DFT results

Q: What does r²SCAN+rVV10 give for Ge2SiO4(BO3) (space group P1)?
A: The ΔE vs. competing phases is 129 meV/atom.